Calculated properties

formula & space group & case & method & remark & result \\
\hline
Cu$_{2}$In$_{2}$TeS$_{3}$ & C2 & N atom occupying a Te lattice site & r2SCAN with HSE06 band edges & - & (0/-1) CTL above the VBM 0.04 eV; (0/-1) CTL below the CBM 1.00 eV \\
magnesium cadmium telluride (MgCd$_{7}$Te$_{8}$) & F$\bar{4}$3m & Cd vacancy defect, site multiplicity 4, Wyckoff letter b, coordinates 0.5, 0.5, 0.5 & r2SCAN+rVV10 with HSE06 band edges & further charges may be stable & (-1/-2) CTL above the VBM 0.73 eV; (-1/-2) CTL below the CBM 1.03 eV \\
Aurivillius-phase SrBi$_{2}$Ta$_{2}$O$_{9}$ & Cmc2$_{1}$ & Li atom occupying a Sr lattice site & r2SCAN with HSE06 band edges & - & (0/-1) CTL above the VBM 0.84 eV; (0/-1) CTL below the CBM 2.92 eV \\
Ba$_{3}$Sc(CO$_{3}$)F$_{7}$ & Cmcm & S atom occupying a F lattice site, 16h site at (0.12, 0.24, 0.5) & r2SCAN with HSE06 band edges & further charges may be stable & (+3/+2) CTL above the VBM 1.19 eV; (+3/+2) CTL below the CBM 5.96 eV; (+2/+1) CTL above the VBM 1.49 eV; (+2/+1) CTL below the CBM 5.66 eV; (+1/0) CTL above the VBM 2.00 eV; (+1/0) CTL below the CBM 5.15 eV \\